Relaxed structures from a DFT study of a Ga vacancy near the interface of pseudomorphic Al0.5Ga0.5N on GaN(0001)

They can include metastable forms and reference structures, such as a clean host or a free molecule. Learned potentials proposed many of the starting structures, and made any amorphous part.

A periodic cell (Al40Ga119N160, charge +2, net moment 1 μB), relaxed in HSE06:
319
Lattice="12.7344 0 0 0 11.0283 0 0 0 25.6158" pbc="T T T"
N 3.172 1.831 0.671
N 12.717 1.844 0.711
N 9.525 1.855 0.668
N 4.811 4.537 0.711
N 1.601 4.582 0.67
N 7.96 4.582 0.667
N 11.147 4.608 0.715
N 3.193 7.32 0.712
N 6.366 7.35 0.672
N 9.539 7.369 0.706
N 12.732 7.351 0.669
N 1.588 10.101 0.711
N 4.765 10.093 0.672
N 11.125 10.117 0.67
N 7.921 10.164 0.711
Ga 1.564 0.907 1.34
Ga 11.145 0.911 1.343
Ga 0.008 3.682 1.347
Ga 3.167 3.654 1.344
Ga 1.58 6.418 1.33
Ga 4.784 6.43 1.347
Ga 11.149 6.45 1.346
Ga 7.955 6.453 1.343
Ga 3.162 9.159 1.34
Ga 6.338 9.183 1.346
Ga 9.555 9.203 1.345
Ga 12.723 9.184 1.327
Ga 4.623 0.827 1.367
Ga 8.028 0.913 1.405
Ga 6.4 3.749 1.407
Ga 9.569 3.692 1.358
N 1.587 0.917 3.29
N 4.771 0.914 3.281
N 7.955 0.924 3.311
N 11.13 0.92 3.287
N -0.001 3.676 3.294
N 3.181 3.672 3.289
N 6.373 3.671 3.312
N 9.55 3.677 3.295
N 1.585 6.429 3.284
N 4.778 6.421 3.289
N 7.954 6.427 3.287
N 11.137 6.439 3.292
N 3.18 9.184 3.289
N 6.362 9.183 3.289
N 9.539 9.197 3.287
N 12.723 9.191 3.282
Ga 3.164 1.841 3.947
Ga 12.729 1.839 3.938
Ga 1.586 4.597 3.941
Ga 11.149 4.603 3.941
Ga 3.175 7.343 3.934
Ga 6.364 7.343 3.945
Ga 9.549 7.354 3.938
Ga 12.732 7.355 3.936
Ga 1.583 10.104 3.933
Ga 4.768 10.088 3.948
Ga 11.139 10.108 3.94
Ga 6.356 1.831 3.95
Ga 9.562 1.849 3.961
Ga 4.758 4.594 3.951
Ga 7.975 4.602 3.962
Ga 7.949 10.093 3.951
N 3.18 1.835 5.887
N 6.36 1.835 5.886
N 9.546 1.839 5.895
N 12.729 1.836 5.885
N 1.59 4.592 5.887
N 4.773 4.591 5.89
N 7.956 4.594 5.896
N 11.139 4.595 5.887
N 3.181 7.348 5.882
N 6.363 7.35 5.887
N 9.545 7.353 5.884
N 12.731 7.351 5.884
N 1.587 10.106 5.882
N 4.771 10.107 5.887
N 7.953 10.109 5.889
N 11.136 10.108 5.885
Ga 1.585 0.914 6.532
Ga 4.768 0.915 6.538
Ga 7.954 0.917 6.54
Ga 11.141 0.916 6.536
Ga 3.178 3.674 6.536
Ga 6.363 3.674 6.54
Ga 9.552 3.678 6.542
Ga 12.731 3.674 6.533
Ga 1.587 6.432 6.53
Ga 4.77 6.432 6.536
Ga 7.956 6.436 6.538
Ga 11.14 6.434 6.532
Ga 3.175 9.185 6.531
Ga 6.362 9.187 6.537
Ga 9.548 9.189 6.536
Ga 12.73 9.188 6.53
N 1.587 0.917 8.482
N 4.771 0.917 8.482
N 7.954 0.918 8.486
N 11.138 0.918 8.482
N 3.18 3.674 8.482
N 6.363 3.674 8.486
N 9.548 3.675 8.486
N 12.73 3.675 8.483
N 1.588 6.432 8.479
N 4.771 6.431 8.484
N 7.955 6.432 8.483
N 11.138 6.432 8.482
N 3.179 9.188 8.481
N 6.363 9.188 8.482
N 9.546 9.189 8.484
N 12.73 9.189 8.478
Ga 3.179 1.836 9.123
Ga 6.361 1.835 9.129
Ga 9.549 1.837 9.125
Ga 12.729 1.836 9.125
Ga 1.589 4.595 9.121
Ga 4.77 4.593 9.127
Ga 7.957 4.595 9.126
Ga 11.139 4.595 9.126
Ga 3.178 7.349 9.124
Ga 6.364 7.351 9.124
Ga 9.547 7.35 9.127
Ga 12.732 7.352 9.121
Ga 1.586 10.106 9.123
Ga 4.771 10.107 9.123
Ga 7.954 10.107 9.127
Ga 11.14 10.108 9.123
N 3.182 1.838 11.073
N 6.361 1.835 11.081
N 9.549 1.838 11.075
N 12.728 1.836 11.078
N 1.59 4.595 11.072
N 4.77 4.592 11.079
N 7.958 4.596 11.076
N 11.137 4.593 11.08
N 3.178 7.349 11.078
N 9.545 7.35 11.08
N -0.001 7.352 11.072
N 6.366 7.352 11.074
N 1.585 10.106 11.077
N 4.773 10.108 11.073
N 7.953 10.107 11.08
N 11.141 10.109 11.073
Ga 1.589 0.918 11.706
Ga 4.768 0.916 11.719
Ga 7.957 0.919 11.709
Ga 11.137 0.916 11.719
Ga -0.001 3.676 11.708
Ga 3.177 3.674 11.718
Ga 6.365 3.676 11.71
Ga 9.546 3.674 11.72
Ga 1.586 6.431 11.719
Ga 4.773 6.433 11.709
Ga 7.953 6.432 11.721
Ga 11.141 6.434 11.709
Ga 3.18 9.189 11.707
Ga 6.361 9.187 11.719
Ga 9.549 9.19 11.709
Ga 12.728 9.187 11.719
N 1.618 0.935 13.658
N 4.741 0.9 13.685
N 7.986 0.936 13.663
N 11.109 0.9 13.685
N 0.029 3.693 13.661
N 3.151 3.659 13.683
N 6.395 3.693 13.663
N 9.519 3.659 13.686
N 1.559 6.415 13.685
N 7.926 6.416 13.687
N 4.803 6.45 13.662
N 11.17 6.452 13.662
N 3.21 9.205 13.659
N 6.334 9.171 13.684
N 9.578 9.208 13.662
N 12.7 9.172 13.685
Ga 0 1.839 14.274
Al 3.176 1.837 14.259
Ga 6.366 1.838 14.274
Al 9.548 1.837 14.262
Al 1.589 4.594 14.263
Ga 4.774 4.596 14.275
Al 7.956 4.595 14.263
Ga 11.145 4.598 14.275
Ga 3.183 7.352 14.277
Al 6.362 7.351 14.265
Ga 9.551 7.354 14.277
Al 12.731 7.352 14.264
Ga 1.591 10.109 14.275
Al 4.77 10.104 14.26
Ga 7.958 10.109 14.275
Al 11.139 10.107 14.264
N 3.143 1.821 16.155
N 9.517 1.821 16.162
N 0.025 1.855 16.235
N 6.391 1.853 16.238
N 1.56 4.576 16.163
N 4.802 4.612 16.237
N 7.926 4.579 16.163
N 11.173 4.615 16.237
N 6.332 7.333 16.166
N 12.701 7.334 16.164
N 3.211 7.365 16.239
N 9.578 7.372 16.241
N 1.617 10.124 16.236
N 4.739 10.082 16.157
N 7.984 10.125 16.238
N 11.107 10.09 16.165
Al 1.592 0.92 16.791
Ga 4.753 0.906 16.778
Al 7.963 0.921 16.785
Ga 11.134 0.913 16.794
Al 0.006 3.679 16.792
Ga 3.174 3.669 16.796
Al 6.37 3.682 16.785
Ga 9.545 3.674 16.788
Ga 1.581 6.427 16.799
Al 4.778 6.434 16.797
Ga 7.949 6.432 16.796
Al 11.147 6.44 16.794
Al 3.183 9.188 16.794
Ga 6.354 9.185 16.798
Al 9.552 9.196 16.797
Ga 12.724 9.185 16.799
N 1.618 0.935 18.69
N 4.723 0.887 18.734
N 7.993 0.941 18.69
N 0.037 3.696 18.694
N 6.404 3.698 18.69
N 4.811 6.446 18.704
N 11.175 6.461 18.697
N 3.21 9.2 18.693
N 9.576 9.217 18.704
N 11.109 0.902 18.762
N 3.158 3.656 18.766
N 9.527 3.665 18.756
N 1.559 6.413 18.766
N 7.928 6.42 18.766
N 6.335 9.174 18.77
N 12.698 9.174 18.766
Ga 0.009 1.843 19.318
Al 3.171 1.827 19.319
Ga 6.342 1.826 19.257
Al 9.55 1.844 19.298
Al 1.591 4.591 19.322
Ga 4.786 4.593 19.318
Al 7.964 4.597 19.299
Ga 11.16 4.608 19.312
Ga 3.19 7.352 19.327
Al 6.36 7.35 19.324
Ga 9.558 7.364 19.322
Al 12.732 7.353 19.323
Ga 1.598 10.112 19.323
Al 4.758 10.102 19.32
Ga 7.959 10.122 19.319
Al 11.136 10.109 19.322
N 3.134 1.811 21.209
N 6.348 1.83 21.206
N 9.514 1.84 21.208
N 1.569 4.57 21.223
N 7.941 4.576 21.21
N 6.334 7.332 21.23
N 12.704 7.337 21.223
N 4.729 10.073 21.21
N 11.097 10.096 21.227
N 0.02 1.857 21.291
N 4.843 4.579 21.324
N 11.186 4.63 21.287
N 3.225 7.346 21.3
N 9.573 7.391 21.303
N 1.62 10.119 21.295
N 7.972 10.175 21.329
Al 7.92 0.999 21.731
Al 6.417 3.609 21.729
Ga 11.126 0.92 21.829
Ga 3.178 3.645 21.837
Al 0.014 3.681 21.843
Ga 9.57 3.691 21.824
Ga 1.583 6.421 21.848
Ga 7.949 6.431 21.83
Al 11.15 6.455 21.845
Ga 6.335 9.194 21.838
Ga 12.721 9.189 21.848
Al 1.591 0.916 21.853
Ga 4.737 0.894 21.903
Al 4.792 6.411 21.851
Al 3.186 9.178 21.855
Al 9.538 9.222 21.85
N 7.781 1.32 23.696
N 6.625 3.336 23.696
N 0.042 3.698 23.749
N 4.622 0.819 23.79
N 1.58 0.933 23.756
N 11.053 0.913 23.807
N 3.162 3.627 23.812
N 9.574 3.698 23.807
N 1.549 6.395 23.816
N 4.843 6.37 23.764
N 7.915 6.388 23.81
N 11.168 6.487 23.75
N 3.203 9.151 23.759
N 6.312 9.164 23.815
N 12.674 9.181 23.816
N 9.525 9.273 23.763
N 6.944 2.178 24.282
Al 3.189 1.784 24.363
Ga 12.729 1.844 24.369
Al 9.614 1.933 24.41
Ga 4.744 4.532 24.4
Al 1.595 4.581 24.383
Al 8.071 4.621 24.409
Ga 11.197 4.641 24.377
Ga 3.184 7.316 24.372
Al 6.358 7.331 24.389
Al 0 7.364 24.383
Ga 9.549 7.379 24.369
Ga 1.593 10.102 24.364
Al 4.733 10.124 24.364
Ga 7.882 10.1 24.402
Al 11.121 10.123 24.387

A periodic cell (Al40Ga119N160, charge +2, net moment 1 μB), relaxed in HSE06:
319
Lattice="12.7344 0 0 0 11.0283 0 0 0 25.6158" pbc="T T T"
N 6.623 1.823 0.415
N 3.211 1.835 0.647
N 4.797 10.069 0.649
N 0.035 1.835 0.723
N 9.623 1.841 0.715
N 1.614 4.582 0.665
N 4.812 4.561 0.692
N 8.01 4.603 0.701
N 11.172 4.596 0.722
N 0.015 7.344 0.674
N 3.206 7.325 0.714
N 6.382 7.33 0.679
N 9.569 7.342 0.721
N 1.613 10.098 0.708
N 11.158 10.102 0.686
N 7.984 10.072 0.758
Ga 4.809 0.886 1.174
Ga 1.628 0.905 1.339
Ga 3.178 3.635 1.347
Ga 6.43 3.65 1.278
Ga 1.598 6.419 1.34
Ga 0.018 9.18 1.337
Ga 3.201 9.181 1.339
Ga 6.369 9.17 1.35
Ga 8.079 0.868 1.36
Ga 11.198 0.899 1.363
Ga 0.031 3.667 1.36
Ga 9.611 3.658 1.39
Ga 4.803 6.438 1.367
Ga 11.172 6.434 1.361
Ga 7.972 6.455 1.374
Ga 9.591 9.174 1.371
N 4.836 0.923 3.172
N 6.397 3.648 3.223
N 1.627 0.911 3.287
N 7.992 0.911 3.284
N 11.174 0.907 3.308
N 0.026 3.67 3.303
N 3.207 3.667 3.28
N 9.578 3.668 3.315
N 1.611 6.422 3.29
N 4.8 6.416 3.296
N 7.976 6.424 3.306
N 11.164 6.427 3.305
N 0.021 9.18 3.291
N 3.21 9.182 3.286
N 6.387 9.173 3.293
N 9.578 9.179 3.312
Ga 0.036 1.829 3.943
Ga 3.231 1.819 3.898
Ga 6.394 1.822 3.914
Ga 1.616 4.589 3.943
Ga 4.804 4.574 3.917
Ga 7.977 4.581 3.933
Ga 0.023 7.347 3.943
Ga 3.202 7.344 3.935
Ga 1.615 10.099 3.93
Ga 4.801 10.117 3.902
Ga 7.98 10.093 3.938
Ga 9.586 1.826 3.952
Ga 11.174 4.592 3.954
Ga 6.384 7.344 3.953
Ga 9.575 7.342 3.954
Ga 11.171 10.097 3.951
N 0.022 1.831 5.891
N 3.213 1.826 5.856
N 6.385 1.831 5.863
N 9.569 1.83 5.894
N 1.613 4.587 5.889
N 4.799 4.582 5.867
N 7.97 4.584 5.88
N 11.161 4.589 5.898
N 0.017 7.344 5.892
N 3.202 7.344 5.883
N 6.381 7.345 5.894
N 9.565 7.343 5.899
N 1.609 10.102 5.882
N 4.793 10.113 5.86
N 7.974 10.103 5.886
N 11.16 10.101 5.898
Ga 1.617 0.912 6.519
Ga 4.795 0.913 6.521
Ga 7.973 0.912 6.528
Ga 11.164 0.912 6.534
Ga 0.019 3.669 6.535
Ga 3.206 3.663 6.516
Ga 6.382 3.664 6.528
Ga 9.565 3.67 6.531
Ga 1.61 6.427 6.53
Ga 4.789 6.421 6.526
Ga 7.972 6.423 6.533
Ga 11.159 6.428 6.539
Ga 0.019 9.184 6.532
Ga 3.204 9.187 6.518
Ga 6.378 9.188 6.523
Ga 9.565 9.184 6.535
N 1.605 0.916 8.476
N 4.786 0.915 8.474
N 7.965 0.915 8.482
N 11.151 0.915 8.485
N 0.009 3.672 8.487
N 3.195 3.669 8.471
N 6.375 3.669 8.481
N 9.557 3.672 8.483
N 1.601 6.428 8.482
N 4.783 6.424 8.48
N 7.966 6.426 8.484
N 11.15 6.429 8.491
N 0.01 9.186 8.483
N 3.195 9.186 8.475
N 6.373 9.186 8.477
N 9.556 9.185 8.488
Ga 0.009 1.832 9.119
Ga 3.195 1.834 9.116
Ga 6.373 1.833 9.123
Ga 9.558 1.835 9.12
Ga 1.604 4.59 9.116
Ga 4.782 4.587 9.121
Ga 7.966 4.59 9.123
Ga 11.148 4.589 9.124
Ga 0.01 7.349 9.12
Ga 3.192 7.348 9.117
Ga 6.374 7.348 9.117
Ga 9.555 7.346 9.125
Ga 1.601 10.105 9.115
Ga 4.784 10.107 9.116
Ga 7.963 10.105 9.121
Ga 11.151 10.105 9.119
N 3.188 1.838 11.074
N 6.364 1.836 11.083
N 9.55 1.838 11.078
N 12.732 1.833 11.077
N 1.596 4.593 11.073
N 4.774 4.59 11.081
N 7.958 4.593 11.08
N 11.137 4.59 11.083
N 3.183 7.348 11.078
N 6.369 7.35 11.076
N 9.545 7.348 11.084
N 0.001 7.351 11.075
N 1.589 10.106 11.075
N 4.778 10.111 11.072
N 7.955 10.108 11.081
N 11.143 10.108 11.074
Ga 1.592 0.918 11.701
Ga 4.773 0.916 11.719
Ga 7.958 0.919 11.71
Ga 11.139 0.915 11.714
Ga 0 3.674 11.702
Ga 3.182 3.674 11.718
Ga 6.368 3.675 11.713
Ga 9.545 3.674 11.722
Ga 1.588 6.43 11.712
Ga 4.776 6.431 11.707
Ga 7.954 6.428 11.723
Ga 11.143 6.433 11.705
Ga 3.184 9.19 11.701
Ga 6.363 9.187 11.714
Ga 9.551 9.19 11.705
Ga 12.73 9.188 11.714
N 1.611 0.937 13.658
N 4.74 0.903 13.693
N 7.976 0.939 13.671
N 11.101 0.902 13.685
N 0.02 3.694 13.66
N 3.148 3.662 13.692
N 6.389 3.694 13.676
N 9.507 3.661 13.698
N 1.551 6.418 13.682
N 4.798 6.447 13.67
N 7.92 6.412 13.699
N 11.163 6.452 13.663
N 3.205 9.209 13.658
N 6.329 9.172 13.684
N 9.572 9.21 13.662
N 12.693 9.175 13.684
Al 3.169 1.836 14.256
Ga 6.36 1.844 14.288
Al 9.541 1.837 14.263
Ga 12.724 1.839 14.271
Al 1.578 4.597 14.255
Ga 4.772 4.595 14.287
Al 7.945 4.593 14.282
Ga 11.136 4.599 14.272
Ga 3.173 7.355 14.267
Al 6.357 7.355 14.262
Ga 9.546 7.358 14.275
Al 12.722 7.355 14.259
Ga 1.583 10.111 14.269
Al 4.765 10.106 14.258
Ga 7.952 10.11 14.273
Al 11.13 10.111 14.264
N 3.128 1.819 16.156
N 9.503 1.821 16.165
N 0.006 1.857 16.236
N 1.538 4.581 16.155
N 7.903 4.574 16.205
N 11.153 4.618 16.239
N 6.322 7.343 16.165
N 12.684 7.338 16.161
N 3.193 7.372 16.231
N 9.565 7.378 16.242
N 1.601 10.128 16.232
N 4.728 10.087 16.159
N 7.972 10.129 16.238
N 11.091 10.096 16.168
N 6.378 1.865 16.273
N 4.795 4.611 16.273
Al 1.571 0.921 16.788
Ga 4.735 0.906 16.781
Al 7.955 0.919 16.791
Ga 11.115 0.916 16.805
Ga 3.141 3.667 16.776
Al 6.354 3.679 16.841
Ga 9.539 3.665 16.796
Al 12.719 3.681 16.787
Ga 1.563 6.433 16.79
Ga 7.938 6.447 16.792
Al 11.131 6.443 16.794
Al 4.762 6.455 16.781
Al 3.166 9.196 16.787
Ga 6.346 9.195 16.803
Al 9.537 9.202 16.803
Ga 12.707 9.19 16.797
N 1.592 0.941 18.686
N 4.699 0.886 18.744
N 7.98 0.933 18.694
N 0.006 3.698 18.688
N 3.106 3.657 18.744
N 4.785 6.484 18.683
N 11.152 6.462 18.698
N 3.187 9.214 18.686
N 9.556 9.226 18.713
N 11.077 0.909 18.778
N 6.375 3.697 18.843
N 9.514 3.653 18.77
N 1.535 6.42 18.758
N 7.915 6.439 18.763
N 6.323 9.185 18.776
N 12.675 9.18 18.764
Ga 6.338 1.739 19.282
Al 3.141 1.829 19.317
Ga 12.714 1.845 19.323
Al 1.545 4.599 19.314
Al 8.002 4.638 19.283
Ga 11.142 4.611 19.321
Ga 4.672 4.654 19.251
Ga 3.153 7.375 19.319
Al 6.345 7.367 19.326
Ga 9.548 7.38 19.333
Al 12.707 7.36 19.323
Ga 1.571 10.12 19.323
Al 4.737 10.096 19.328
Al 11.116 10.115 19.335
Al 9.515 1.832 19.353
Ga 7.948 10.126 19.363
N 3.107 1.825 21.2
Al 6.325 3.675 21.191
N 1.526 4.58 21.21
N 7.923 4.592 21.214
N 6.315 7.335 21.228
N 12.676 7.341 21.221
N 4.715 10.079 21.21
N 11.075 10.099 21.234
N 6.338 1.847 21.276
N 9.449 1.822 21.276
N 12.723 1.86 21.289
N 4.755 4.629 21.262
N 11.148 4.628 21.292
N 3.191 7.366 21.285
N 9.55 7.395 21.31
N 1.596 10.13 21.288
N 7.949 10.19 21.363
Ga 3.13 3.656 21.817
Ga 9.538 3.677 21.847
Al 12.713 3.679 21.843
Ga 1.555 6.431 21.845
Al 4.757 6.446 21.832
Ga 7.928 6.444 21.847
Al 1.563 0.924 21.854
Ga 4.701 0.902 21.926
Ga 11.1 0.917 21.863
Al 7.867 0.992 21.945
Al 11.127 6.456 21.854
Al 3.163 9.196 21.851
Ga 6.321 9.2 21.865
Al 9.52 9.228 21.879
Ga 12.701 9.194 21.857
N 1.56 0.943 23.748
N 0.015 3.686 23.743
N 4.807 6.426 23.742
N 3.179 9.163 23.744
N 4.565 0.791 23.782
N 11.062 0.904 23.825
N 3.102 3.642 23.784
N 9.558 3.665 23.813
N 1.533 6.396 23.812
N 7.912 6.385 23.818
N 11.159 6.474 23.757
N 6.313 9.145 23.824
N 12.672 9.176 23.818
N 9.531 9.262 23.779
N 7.847 1.092 24.002
Al 3.17 1.783 24.358
Ga 12.716 1.832 24.39
Al 1.532 4.583 24.387
Ga 11.199 4.627 24.393
Al 6.355 7.339 24.409
Ga 3.133 7.37 24.386
Ga 9.565 7.407 24.395
Al 12.722 7.365 24.394
Ga 1.584 10.118 24.369
Al 4.731 10.106 24.357
Al 11.123 10.118 24.408
Al 9.585 1.878 24.461
Ga 4.452 4.733 24.474
Al 8.247 4.711 24.518
Ga 7.884 10.116 24.452
N 6.988 2.052 24.678

A periodic cell (Al40Ga119N160, charge +1), relaxed in HSE06:
319
Lattice="12.7344 0 0 0 11.0283 0 0 0 25.6158" pbc="T T T"
N -0.001 1.842 0.724
N 3.169 1.843 0.686
N 9.556 1.844 0.687
N 1.588 4.593 0.68
N 4.767 4.601 0.73
N 7.967 4.599 0.688
N 11.145 4.597 0.725
N 6.364 7.348 0.68
N 3.18 7.35 0.723
N 9.556 7.353 0.723
N 12.731 7.352 0.678
N 1.591 10.112 0.723
N 4.771 10.093 0.686
N 7.959 10.099 0.729
N 11.139 10.111 0.678
N 6.362 1.838 0.962
Ga 4.715 0.884 1.345
Ga 11.147 0.912 1.346
Ga 1.58 6.429 1.341
Ga 7.959 6.443 1.347
Ga 12.727 9.185 1.338
Ga 1.582 0.918 1.359
Ga 8.011 0.894 1.359
Ga 0.004 3.681 1.356
Ga 3.169 3.678 1.355
Ga 6.371 3.736 1.361
Ga 9.554 3.679 1.356
Ga 4.774 6.446 1.358
Ga 11.151 6.436 1.355
Ga 3.173 9.183 1.358
Ga 6.361 9.18 1.354
Ga 9.566 9.186 1.357
N 1.59 0.919 3.307
N 4.765 0.913 3.3
N 7.965 0.917 3.308
N 11.14 0.918 3.299
N 0 3.677 3.306
N 3.179 3.675 3.304
N 6.368 3.685 3.31
N 9.549 3.676 3.304
N 1.587 6.431 3.297
N 4.775 6.435 3.306
N 7.957 6.434 3.299
N 11.143 6.434 3.305
N 3.182 9.19 3.306
N 6.364 9.188 3.303
N 9.552 9.191 3.305
N 12.73 9.189 3.295
Ga 3.176 1.84 3.949
Ga 6.364 1.837 3.936
Ga 9.556 1.84 3.949
Ga 12.732 1.839 3.943
Ga 1.588 4.597 3.946
Ga 4.768 4.598 3.946
Ga 7.963 4.6 3.95
Ga 11.144 4.597 3.943
Ga -0.001 7.354 3.942
Ga 3.178 7.35 3.942
Ga 6.366 7.35 3.948
Ga 9.551 7.352 3.942
Ga 1.587 10.108 3.941
Ga 4.772 10.103 3.948
Ga 7.958 10.103 3.945
Ga 11.144 10.109 3.944
N 3.182 1.838 5.897
N 6.365 1.837 5.888
N 9.55 1.838 5.898
N 12.732 1.838 5.895
N 1.59 4.595 5.897
N 4.773 4.595 5.896
N 7.958 4.595 5.898
N 11.141 4.595 5.896
N 3.182 7.351 5.895
N 6.366 7.351 5.898
N 9.549 7.352 5.895
N 12.733 7.352 5.895
N 1.59 10.109 5.894
N 4.774 10.108 5.897
N 7.957 10.108 5.896
N 11.141 10.109 5.896
Ga 1.589 0.918 6.535
Ga 4.774 0.919 6.533
Ga 7.956 0.919 6.533
Ga 11.142 0.918 6.535
Ga 3.181 3.676 6.535
Ga 6.365 3.675 6.533
Ga 9.55 3.676 6.535
Ga 12.732 3.676 6.535
Ga 1.59 6.433 6.534
Ga 4.773 6.433 6.536
Ga 7.958 6.434 6.536
Ga 11.141 6.433 6.534
Ga 3.18 9.189 6.534
Ga 6.366 9.19 6.535
Ga 9.55 9.19 6.535
Ga 12.733 9.19 6.534
N 1.59 0.918 8.489
N 4.774 0.919 8.486
N 7.956 0.919 8.488
N 11.141 0.918 8.487
N 3.182 3.676 8.487
N 6.365 3.675 8.488
N 9.549 3.676 8.487
N 12.732 3.675 8.49
N 1.59 6.433 8.487
N 4.773 6.432 8.49
N 7.957 6.433 8.488
N 11.14 6.433 8.489
N 3.181 9.19 8.489
N 6.365 9.19 8.487
N 9.548 9.19 8.489
N 12.733 9.19 8.486
Ga 3.183 1.838 9.122
Ga 6.364 1.837 9.125
Ga 9.55 1.838 9.122
Ga 12.731 1.837 9.125
Ga 1.591 4.595 9.122
Ga 4.773 4.594 9.125
Ga 7.958 4.595 9.122
Ga 11.14 4.594 9.125
Ga -0.001 7.352 9.122
Ga 3.18 7.351 9.125
Ga 6.366 7.352 9.123
Ga 9.548 7.351 9.125
Ga 1.589 10.108 9.125
Ga 4.774 10.11 9.122
Ga 7.956 10.108 9.125
Ga 11.142 10.109 9.122
N 3.184 1.838 11.077
N 6.363 1.836 11.083
N 9.551 1.838 11.077
N 12.73 1.836 11.082
N 1.593 4.596 11.077
N 4.771 4.593 11.082
N 7.959 4.595 11.077
N 11.138 4.593 11.082
N 0.001 7.353 11.076
N 3.179 7.35 11.082
N 6.368 7.353 11.077
N 9.546 7.35 11.082
N 1.588 10.107 11.082
N 4.776 10.11 11.077
N 7.955 10.107 11.082
N 11.143 10.11 11.077
Ga 1.592 0.919 11.708
Ga 4.771 0.917 11.719
Ga 7.959 0.919 11.709
Ga 11.138 0.917 11.719
Ga 0 3.676 11.707
Ga 3.18 3.674 11.719
Ga 6.367 3.676 11.709
Ga 9.547 3.674 11.719
Ga 1.588 6.431 11.719
Ga 4.775 6.433 11.708
Ga 7.955 6.431 11.719
Ga 11.143 6.434 11.707
Ga 3.184 9.191 11.708
Ga 6.363 9.189 11.719
Ga 9.551 9.191 11.708
Ga 12.73 9.188 11.719
N 1.621 0.936 13.662
N 4.744 0.901 13.687
N 7.988 0.936 13.664
N 11.111 0.901 13.686
N 0.029 3.693 13.661
N 3.152 3.658 13.687
N 6.396 3.693 13.664
N 9.519 3.658 13.687
N 1.56 6.415 13.685
N 4.804 6.45 13.662
N 7.928 6.415 13.686
N 11.172 6.451 13.661
N 3.213 9.208 13.662
N 6.336 9.172 13.687
N 9.58 9.208 13.663
N 12.703 9.172 13.685
Ga 0.001 1.839 14.276
Al 3.181 1.837 14.264
Ga 6.368 1.839 14.278
Al 9.549 1.836 14.264
Al 1.589 4.594 14.263
Ga 4.777 4.596 14.277
Al 7.956 4.594 14.264
Ga 11.145 4.596 14.275
Ga 3.184 7.353 14.276
Al 6.365 7.351 14.262
Ga 9.552 7.353 14.276
Al 12.732 7.351 14.264
Ga 1.593 10.11 14.276
Al 4.773 10.108 14.264
Ga 7.96 10.11 14.277
Al 11.141 10.108 14.263
N 3.151 1.818 16.163
N 9.518 1.818 16.163
N 0.028 1.855 16.236
N 6.395 1.854 16.241
N 1.558 4.577 16.16
N 4.803 4.611 16.239
N 7.925 4.576 16.163
N 11.172 4.612 16.235
N 6.334 7.332 16.16
N 12.701 7.333 16.162
N 3.211 7.368 16.236
N 9.579 7.368 16.236
N 1.619 10.125 16.236
N 4.741 10.09 16.163
N 7.987 10.125 16.239
N 11.111 10.09 16.16
Al 1.595 0.92 16.794
Ga 4.765 0.913 16.798
Al 7.964 0.921 16.796
Ga 11.135 0.912 16.796
Al 0.004 3.679 16.795
Ga 3.171 3.671 16.795
Al 6.371 3.679 16.796
Ga 9.543 3.672 16.794
Ga 1.581 6.428 16.799
Al 4.779 6.437 16.793
Ga 7.95 6.43 16.796
Al 11.148 6.436 16.795
Al 3.186 9.192 16.794
Ga 6.357 9.182 16.795
Al 9.557 9.192 16.793
Ga 12.725 9.184 16.8
N 1.624 0.937 18.692
N 7.992 0.938 18.7
N 0.033 3.696 18.692
N 6.4 3.695 18.7
N 4.808 6.454 18.691
N 11.177 6.453 18.693
N 3.214 9.209 18.692
N 9.587 9.208 18.691
N 4.743 0.9 18.768
N 11.113 0.899 18.759
N 3.148 3.658 18.758
N 9.522 3.659 18.756
N 1.559 6.415 18.762
N 7.928 6.417 18.759
N 6.334 9.168 18.758
N 12.702 9.172 18.763
Ga 0.008 1.843 19.323
Al 3.172 1.837 19.318
Ga 6.373 1.841 19.315
Al 9.553 1.839 19.313
Al 1.583 4.593 19.324
Ga 4.774 4.604 19.313
Al 7.961 4.596 19.313
Ga 11.152 4.601 19.324
Al 6.361 7.346 19.323
Al 12.729 7.35 19.325
Ga 3.189 7.356 19.323
Ga 9.561 7.356 19.323
Ga 1.598 10.113 19.325
Al 4.768 10.098 19.318
Ga 7.967 10.103 19.312
Al 11.138 10.106 19.325
N 3.145 1.821 21.214
N 9.522 1.824 21.207
N 1.556 4.575 21.222
N 7.933 4.577 21.208
N 6.332 7.326 21.223
N 12.699 7.334 21.222
N 4.742 10.081 21.214
N 11.106 10.091 21.223
N 0.03 1.857 21.289
N 6.396 1.854 21.317
N 4.798 4.613 21.279
N 11.174 4.614 21.292
N 3.212 7.367 21.29
N 9.583 7.37 21.29
N 1.622 10.128 21.293
N 7.986 10.117 21.278
Ga 4.762 0.91 21.815
Al 7.972 0.915 21.799
Ga 11.136 0.915 21.848
Ga 3.169 3.671 21.847
Al 6.372 3.688 21.8
Ga 9.545 3.672 21.848
Ga 7.954 6.428 21.849
Ga 6.356 9.179 21.847
Al 1.594 0.922 21.852
Al 0.004 3.679 21.854
Ga 1.579 6.428 21.852
Al 4.777 6.434 21.852
Al 11.149 6.437 21.855
Al 3.185 9.189 21.852
Al 9.557 9.192 21.851
Ga 12.724 9.185 21.855
N 4.508 0.761 23.748
N 8.21 0.816 23.683
N 6.407 3.945 23.686
N 1.61 0.937 23.753
N 11.119 0.901 23.815
N 0.035 3.696 23.755
N 3.139 3.66 23.818
N 9.526 3.662 23.819
N 1.551 6.412 23.817
N 7.937 6.425 23.817
N 4.803 6.456 23.756
N 11.181 6.455 23.755
N 3.204 9.193 23.754
N 6.331 9.157 23.818
N 9.59 9.207 23.753
N 12.697 9.172 23.818
Ga 0.002 1.847 24.389
Al 3.114 1.867 24.42
Al 9.606 1.87 24.421
Al 1.575 4.6 24.396
Ga 4.729 4.615 24.411
Al 8.017 4.629 24.422
Ga 11.162 4.609 24.389
Ga 3.171 7.345 24.388
Al 6.365 7.334 24.396
Ga 9.571 7.358 24.388
Al 12.73 7.354 24.395
Al 4.763 10.029 24.419
Ga 1.589 10.11 24.387
Ga 7.957 10.057 24.409
Al 11.141 10.11 24.395
